Computed values

clean Mo(110), reaction [C6H5N]H* + MoO2Br2 → [C6H5N]MoO2Br* + HBr at a full inhibitor layer of aniline (bound by aniline → C6H6N* + ½ H2; 2.6 per nm²), surface cell area 1.54 nm²
functional: r2SCAN+rVV10
transition-state H–Br distance (reacting atoms): 1.54 angstrom
transition-state Mo–N distance (reacting atoms): 1.88 angstrom
transition-state N–H distance (reacting atoms): 1.63 angstrom
transition-state Mo–Br distance (reacting atoms): 3.88 angstrom

SiOCH, modeled as methylated amorphous SiO2 with 2.8 Si-CH3 and 1.4 OH per nm², reaction O-H* + TiBr4 → O-TiBr3* + HBr at a full inhibitor layer of (dimethylamino)trimethylsilane (bound by SiMe3(NMe2) + H* → SiC3H9* + C2H7N; 0.7 per nm²), surface cell area 1.45 nm²
functional: r2SCAN+rVV10
remark: one patch of a glass that a learned potential made; the slab may have a lower form
transition-state H–Br distance (reacting atoms): 1.60 angstrom
transition-state Ti–O distance (reacting atoms): 1.90 angstrom
transition-state O–H distance (reacting atoms): 1.32 angstrom
transition-state Ti–Br distance (reacting atoms): 3.02 angstrom